Calculated properties

| crystal | space group | system | functional | remark | result |
|---|---|---|---|---|---|
| Co | Fm-3m | free-standing 0.47 nm diameter [111] nanowire, 10 atoms per repeat, 300 K, current along the wire | PBEsol | not checked against measurements; partly reconstructed from the ideal cut; a lower magnetic state may have been missed | ballistic quantum conductance at ΔE<sub>F</sub> = -0.2 eV 2.31 G₀; ballistic quantum conductance at ΔE<sub>F</sub> = -0.1 eV 2.32 G₀; ballistic quantum conductance at ΔE<sub>F</sub> = +0.1 eV 2.85 G₀; ballistic quantum conductance at ΔE<sub>F</sub> = +0.2 eV 2.70 G₀ |
| Ta<sub>2</sub>N | P-3m1 | free-standing 1.02 nm diameter [0001] nanowire, 30 atoms per repeat, as Ta20N10, 300 K, current along the wire | r2SCAN | not checked against measurements; magnetic here, unlike the bulk, perhaps spuriously; functionals differ widely on its moments | ballistic quantum conductance at ΔE<sub>F</sub> = -0.2 eV 3.37 G₀; ballistic quantum conductance at ΔE<sub>F</sub> = -0.1 eV 3.39 G₀; ballistic quantum conductance at ΔE<sub>F</sub> = +0.1 eV 3.20 G₀; ballistic quantum conductance at ΔE<sub>F</sub> = +0.2 eV 3.61 G₀ |
| NiSi | Pnma | free-standing 1.51 nm diameter [001] nanowire, 84 atoms per repeat, as Ni42Si42, 300 K, current along the wire | RPBE on rescaled r²SCAN geometries | not checked against measurements; partly reconstructed from the ideal cut | ballistic conductance 5.23 G₀; conductance per unit cross-section in the ballistic limit 0.219 ×10¹⁵ S/m²; ballistic G/A as a fraction of the bulk value 0.447; conductivity relative to bulk at the same constant relaxation time 0.114 |
| TiAl | P4/mmm | free-standing 0.93 nm diameter [110] nanowire, indices of the four-atom cell, 12 atoms per repeat, as Al6Ti6, 300 K, current along the wire | r2SCAN | not checked against measurements; a lower magnetic state may have been missed; magnetic here, unlike the bulk, perhaps spuriously | ballistic quantum conductance at ΔE<sub>F</sub> = -0.2 eV 5.22 G₀; ballistic quantum conductance at ΔE<sub>F</sub> = -0.1 eV 3.27 G₀; ballistic quantum conductance at ΔE<sub>F</sub> = +0.1 eV 2.77 G₀; ballistic quantum conductance at ΔE<sub>F</sub> = +0.2 eV 2.49 G₀ |
| CoSi | P2<sub>1</sub>3 | free-standing 1.32 nm diameter [111] nanowire, 98 atoms per repeat, as Co49Si49, 300 K, current along the wire | r2SCAN | not checked against measurements; magnetic here, unlike the bulk, perhaps spuriously; very sensitive to the Fermi level | ballistic conductance 1.20 G₀; conductance per unit cross-section in the ballistic limit 0.0685 ×10¹⁵ S/m²; ballistic G/A as a fraction of the bulk value 1.02; conductivity relative to bulk at the same constant relaxation time 0.663; majority-spin fraction of the ballistic conductance 64 % |
| TiSi<sub>2</sub> | Cmcm | free-standing 1.47 nm diameter [100] nanowire, 42 atoms per repeat, as Ti14Si28, 300 K, current along the wire | PBEsol on rescaled r²SCAN geometries | not checked against measurements; functionals differ widely on its moments; its moments gain little, and may vanish with more k-points | ballistic quantum conductance at ΔE<sub>F</sub> = -0.2 eV 7.01 G₀; ballistic quantum conductance at ΔE<sub>F</sub> = -0.1 eV 6.98 G₀; ballistic quantum conductance at ΔE<sub>F</sub> = +0.1 eV 5.73 G₀; ballistic quantum conductance at ΔE<sub>F</sub> = +0.2 eV 5.59 G₀ |
| Cu<sub>2</sub>Al<sub>3</sub> | P-3m1 | free-standing 0.61 nm diameter [0001] nanowire, 10 atoms per repeat, as Al6Cu4, 300 K, current along the wire | RPBE on rescaled r²SCAN geometries | not checked against measurements; partly reconstructed from the ideal cut; gapped, so only thermal carriers conduct and the value is very unsure | ballistic conductance 0.0741 G₀; conductance per unit cross-section in the ballistic limit 0.0190 ×10¹⁵ S/m²; ballistic G/A as a fraction of the bulk value 0.0310; conductivity relative to bulk at the same constant relaxation time 0.0096 |
| Re | P6<sub>3</sub>/mmc | free-standing 1.25 nm diameter [0001] nanowire, 37 atoms per repeat, 300 K, current along the wire | PBEsol on rescaled r²SCAN geometries | not checked against measurements | ballistic quantum conductance at ΔE<sub>F</sub> = -0.2 eV 13.3 G₀; ballistic quantum conductance at ΔE<sub>F</sub> = -0.1 eV 14.4 G₀; ballistic quantum conductance at ΔE<sub>F</sub> = +0.1 eV 9.91 G₀; ballistic quantum conductance at ΔE<sub>F</sub> = +0.2 eV 11.3 G₀ |
| Ti | P6<sub>3</sub>/mmc | free-standing 0.87 nm diameter [2-1-10] nanowire, 10 atoms per repeat, 300 K, current along the wire | PBEsol on rescaled r²SCAN geometries | not checked against measurements; functionals differ widely on its moments | ballistic quantum conductance at ΔE<sub>F</sub> = -0.2 eV 6.28 G₀; ballistic quantum conductance at ΔE<sub>F</sub> = -0.1 eV 6.72 G₀; ballistic quantum conductance at ΔE<sub>F</sub> = +0.1 eV 8.10 G₀; ballistic quantum conductance at ΔE<sub>F</sub> = +0.2 eV 7.75 G₀ |